Simulation summary

rhombohedral CuAlO₂ (011̄2)/CsBr (110) heterointerface by r2SCAN+rVV10 with HSE06 band edges -> valence band lineup (CuAlO₂ measured from CsBr) 1.45 eV, conduction band lineup (CuAlO₂ measured from CsBr) -0.62 eV
NaI (110)/Ba₃V₂O₈ (011̄2) heterointerface by r2SCAN+rVV10 with HSE06 band edges -> valence band lineup (NaI measured from Ba₃V₂O₈) 1.29 eV, conduction band lineup (NaI measured from Ba₃V₂O₈) 0.42 eV
hexagonal BN (0001)/AgAuF₄ (101) heterointerface by r2SCAN+rVV10 with HSE06 band edges -> valence band lineup (BN measured from AgAuF₄) 0.82 eV, conduction band lineup (BN measured from AgAuF₄) 4.03 eV
F-43m TiPtGe(110) on P-43n Ag3PO4(110) by r2SCAN+rVV10 with HSE06 band edges -> valence band lineup (TiPtGe measured from Ag₃PO₄) 1.18 eV, conduction band lineup (TiPtGe measured from Ag₃PO₄) 0.92 eV
CuBr (110)/AlAs (110) heterointerface by r2SCAN+rVV10 (remark: not checked against measurements) -> valence band lineup (CuBr measured from AlAs) 0.37 eV, conduction band lineup (CuBr measured from AlAs) -0.43 eV
Bi₂Se₃ (0001)/RuGa₂ (001) heterointerface by r2SCAN+rVV10 with HSE06 band edges -> valence band lineup (Bi₂Se₃ measured from RuGa₂) -1.21 eV
P-6m2 InSe(0001) on Fm-3m GeTe(111) by r2SCAN+rVV10 with HSE06 band edges -> valence band lineup (InSe measured from GeTe) -1.11 eV, conduction band lineup (InSe measured from GeTe) -0.29 eV
YTaO₄ (010)/In₂Ge₂O₇ (110) heterointerface by r2SCAN+rVV10 with HSE06 band edges -> valence band lineup (YTaO₄ measured from In₂Ge₂O₇) 0.05 eV, conduction band lineup (YTaO₄ measured from In₂Ge₂O₇) 1.81 eV
ScAl₃N₄ (010) [wurtzite (11-20)]/BaO₂ (110) heterointerface by r2SCAN+rVV10 with HSE06 band edges -> valence band lineup (ScAl₃N₄ measured from BaO₂) 1.10 eV, conduction band lineup (ScAl₃N₄ measured from BaO₂) 2.28 eV
P3121 Se(10-10) on P42/mnm GeO2(101) by r2SCAN+rVV10 with HSE06 band edges -> valence band lineup (Se measured from GeO₂) 2.27 eV, conduction band lineup (Se measured from GeO₂) 0.10 eV
IrF₃ (011̄2)/polar orthorhombic ZrO₂ (100) heterointerface by r2SCAN+rVV10 with HSE06 band edges -> valence band lineup (IrF₃ measured from ZrO₂) 1.21 eV, conduction band lineup (IrF₃ measured from ZrO₂) -1.06 eV
Fe₂O₃ (0001)/AlPO₄ (0001) heterointerface by r2SCAN+rVV10 with HSE06 band edges -> valence band lineup (Fe₂O₃ measured from AlPO₄) 1.70 eV, conduction band lineup (Fe₂O₃ measured from AlPO₄) -2.70 eV
AlInP₂ (112) [zincblende (110)]/HfSiO₄ (101) heterointerface by r2SCAN+rVV10 with HSE06 band edges -> valence band lineup (AlInP₂ measured from HfSiO₄) 2.72 eV, conduction band lineup (AlInP₂ measured from HfSiO₄) -2.38 eV
P21/c HfO2(10-1) on Pna21 BeSiN2(010) by r2SCAN+rVV10 with HSE06 band edges -> valence band lineup (HfO₂ measured from BeSiN₂) -1.10 eV, conduction band lineup (HfO₂ measured from BeSiN₂) -1.94 eV
F-43m GaAs(110) on I-42d CdSiAs2(110) by r2SCAN+rVV10 with HSE06 band edges (remark: not checked against measurements) -> valence band lineup (GaAs measured from CdSiAs₂) 0.22 eV, conduction band lineup (GaAs measured from CdSiAs₂) 0.07 eV
P-43m Cu3TaTe4(100) on Pm-3m BaSnO3(100) by r2SCAN+rVV10 with HSE06 band edges -> valence band lineup (Cu₃TaTe₄ measured from BaSnO₃) 1.23 eV, conduction band lineup (Cu₃TaTe₄ measured from BaSnO₃) 0.28 eV